DFT results

Crystal & Space group & Theory & E$_{f}$ [eV per atom] \\
\hline
zirconium telluride (Zr$_{2}$Te$_{3}$) & P2$_{1}$/m & r2SCAN+rVV10 & -1.1 \\
Hf-Pt-Au compound Hf$_{2}$Pt$_{9}$Au & P4/mmm & DFT-r2SCAN & -0.8 \\
barium zinc silicide (Ba$_{2}$Zn$_{3}$Si) & Fmmm & DFT-r2SCAN & -0.3 \\
Mg-Cu-Au compound MgCu$_{5}$Au$_{6}$ & Immm & DFT-r2SCAN & -0.1 \\